Q: What does r²SCAN give for the (111) surface of WFe2Zn [Fm-3m]?
A: The surface energy is 2.66 J/m².